First-principles data

SevenNet-l3i5 (machine-learned potential) run on Ge2 La1 Ni1 Ru1 (I4̄m2, no. 119), (1 0 0) surface, 12.2 Å thin film finished: surface energy = 1.12 J/m2